First-principles data

When a Ga atom (bonded to 4 O; 3.67 Å from the defect) at interstitial H (charge -1; as H on metal; nearest metals Zn at 1.6 Å, Zn at 1.7 Å, In at 3.2 Å, In at 3.4 Å and Zn at 3.4 Å) in amorphous InGaZnO4 of low density (5.53 g/cm³) is calculated with HSE06 on r2SCAN geometries (remark: such values missed their lab check; a learned potential made the glass; usually not the lowest form at this charge), the quadrupole coupling C_Q of ⁷¹Ga is -24.2 MHz.